At the DFT (PBEsol) level, Al2GeS in No. 122 (remark: without LO-TO splitting) shows a top zone-centre optical mode of 388 1/cm.